DFT results

Compound	Symmetry	System	Method	Optical transition energy (median) [eV]
Ga$_7$P$_2$As$_3$Sb$_2$	Cm, #8	at 2 GPa	r²SCAN-L	3.943